Computed values

With DD-PBE0, we obtain for interstitial O in amorphous InGaZnO4 of low density (5.53 g/cm³) (at a site where it rests at charge 0 as a peroxide ion, with O bonded to Zn at 1.96 Å, In at 2.13 Å, and O bonded to In at 2.18 Å, In at 2.24 Å, In at 2.33 Å) (remark: a learned potential made the glass; not checked against measurements, and a related check on crystals missed; one site in one model; includes a lasting rearrangement of the glass) a charge-state transition level (0/2-) under the CBM of 1.14 eV and a charge-state transition level (0/2-) referenced to the VBM of 2.53 eV.